DFT results

DFT (PBEsol) run on clean Mo(110) surface, band of the umbrella of CH3 bonded to C (one mode per cell) at the reacting site after the step Pt(MeCp)Me3 → Pt(MeCp)Me2* + Me*, 1.1 nm² cell (remark: such values missed their lab check in r2SCAN+rVV10; other bonds also changed, which the equation doesn't show; the product may have lower forms) finished: wave number (harmonic) = 1324 cm^-1
DFT (PBEsol) run on hydroxylated α-cristobalite SiO₂(101) (single silanols, 4.9 OH/nm²), band of the rock of CH3 bonded to N (mixed with the antisymmetric deformation of CH3 bonded to N; Si-N stretch of N bonded to two C and Si; the highest in wavenumber of 4 such; one mode per cell) at the reacting site after the step Hf-O-H* + SiH(NMe2)3 → Hf-O-SiH(NMe2)2* + HNMe2 (earlier: HfCl4 binds at O-H and loses Cl as HCl, then H2O replaces the grafted group's Cl with OH, releasing HCl (three times)), 1.6 nm² cell (remark: such values missed their lab check in r2SCAN+rVV10; the product may have lower forms) finished: wave number (harmonic) = 1287 cm^-1
DFT (PBEsol) run on clean W(110) surface, band of the antisymmetric C-H stretch of CH2 bonded to C and Ru (2 modes per cell) at the reacting site after the step Ru(dmbd)(CO)3 → Ru(dmbd)(CO)2* + CO* (dmbd = 2,3-dimethylbutadiene), 1.1 nm² cell (remark: such values missed their lab check in r2SCAN+rVV10; the product may have lower forms) finished: ω_harm (intensity-weighted mean) = 3124 cm^-1
r2SCAN+rVV10 run on β-phase Si₃N₄ (0001) surface with areal densities of 6.0 NH₂/nm² and 6.0 NH/nm², band of the wag of NH2 bonded to Si (one mode per cell) at the reacting site before the step N-H* + N-Hf(NH2)3* → (N)2Hf(NH2)2* + NH3 (earlier: HfCl4 binds at N-H and loses Cl as HCl, then NH3 replaces the grafted group's Cl with NH2, releasing HCl (three times)), 1.5 nm² cell (remark: such values missed their lab check in r2SCAN+rVV10; less sure, as it couples to atoms that were held) finished: wave number (harmonic) = 745 cm^-1
DFT (PBEsol) run on hydroxylated (1̄11) surface of monoclinic HfO₂ with 2.3 terminal OH/nm² and 2.3 bridging OH/nm², band of the bend of OH bonded to Hf (one mode per cell) at the reacting site before the step O-H* + TaCl5 → O-TaCl4* + HCl, 1.3 nm² cell (remark: such values missed their lab check in r2SCAN+rVV10) finished: wave number (harmonic) = 689 cm^-1
rev-vdW-DF2 run on otherwise H-terminated Si(110), band of the bend of SiH bonded to three Si (8 modes per cell) at the reacting site after the step BCl3(g) → BCl2* + Cl* (at two bonded surface atoms (bare Si and bare Si)), 1.3 nm² cell (remark: the product may have lower forms) finished: ω_harm (intensity-weighted mean) = 610 cm^-1
rev-vdW-DF2 run on bare Cu(111), band of the C-H stretch of CH bonded to two C (one mode per cell) at the reacting site after the step RuCp2 → Ru(C5H5)* + C5H5*, 0.9 nm² cell (remark: such values missed their lab check in r2SCAN+rVV10; the product may have lower forms) finished: wave number (harmonic) = 3069 cm^-1
HSE06 at r2SCAN's lattice run on C (Fd-3m), N on C's site next to Sn on C's site, charge -1, Cs symmetry, local vibrational mode: the only one, an asymmetric C-N-C stretch finished: wave number within the harmonic approximation = 1599 cm^-1